Calculated properties

Si₂Ge₂H, two-dimensional crystal, Cl-terminated in place of the outermost H by GGA-PBE => calculated bandgap 0.52 eV
orthorhombic TiTaAl₄ (Amm2), (0 1 0) surface, 3.9 Å thick film by LDA => E_vac − EF 4.39 eV